{"compound": "monoclinic TiZr2Co2Ge4", "space_group": "Cm, monoclinic", "method": "DFT-HSE06", "remark": "doubtful: it includes the strain energy of another functional's geometry", "energy of mixing from Co2Ti3Ge4 and Co2Zr3Ge4 in the C2/m structure [meV/atom]": -9.477}
{"compound": "monoclinic mercuric cyanamide", "space_group": "P2_1/c, monoclinic", "system": "bismuth atom occupying a mercury lattice site, 1 out of 8", "method": "SCAN+rVV10", "remark": "doubtful: the cell isn't fully relaxed", "substitution energy [eV]": 0.38}
{"compound": "rhombohedral ZnMg3Si2O8", "space_group": "R-3m, rhombohedral", "method": "DFT-r2SCAN", "lattice constant a [Å]": 5.736, "lattice constant c [Å]": 13.90}
{"compound": "ZnBi2O4", "space_group": "C2/m", "system": "Ge substituting for Bi, 1 in 8", "method": "DFT-HSE06", "remark": "doubtful: it includes the strain energy of another functional's geometry", "substitution energy [eV]": 0.23}
{"compound": "monoclinic Sn2MoHfSe8", "space_group": "C2/m, monoclinic", "system": "nanosheet, 1 monolayer", "method": "DFT-r2SCAN", "remark": "not the ground state", "density of states within about 0.2 eV of the Fermi level [states/eV per atom]": 0.273, "spin polarisation near the Fermi level [%]": 51.23, "largest spin moment on one atom [μB]": 1.684}
{"compound": "tetragonal CuMg7O8", "space_group": "P4/mmm, tetragonal", "system": "neutral vacant magnesium site (site 1 of 4), supercell size: 32 atoms", "method": "TM", "remark": "doubtful: a missing or small moment may come from starting with too little spin, or none", "density of states within about 0.4 eV of the Fermi level [states/eV per atom]": 0.052}
{"compound": "HfPtSi", "space_group": "P21/m", "system": "neutral Pt interstitial, 36-atom cell", "method": "r2SCAN+SOC", "density of states within about 0.4 eV of the Fermi level [states/eV per atom]": 0.316}
{"compound": "tetragonal Al2Pt2Ba", "space_group": "P4/nmm, tetragonal", "system": "(100) facet, 4.4 Å thin film", "method": "DFT-HSE06", "work function [eV]": 2.99}
{"compound": "Mg4GaSn5", "space_group": "P4/mmm", "system": "(110) surface, 7.1 Å film", "method": "r2SCAN+D3(BJ)-ATM", "density of states within about 0.2 eV of the Fermi level [states/eV per atom]": 0.435}
{"compound": "Zn4Ni2Y", "system": "film, in (100) orientation,, ~10 Å thick, indexed on the ordered crystal's axes, outermost Zn replaced by Mg", "method": "mBEEF", "work function [eV]": 3.75}
{"compound": "orthorhombic Ga6Ni5", "space_group": "Immm, orthorhombic", "system": "(001) facet, 5.9 Å thin film", "method": "DFT-HSE06", "remark": "doubtful: it includes the strain energy of another functional's geometry", "surface energy [J/m2]": 1.28}
{"compound": "cubic MnUBa2O6", "space_group": "Fm-3m, cubic", "method": "DFT-PBEsol", "remark": "doubtful", "calculated band gap [eV]": 0.00}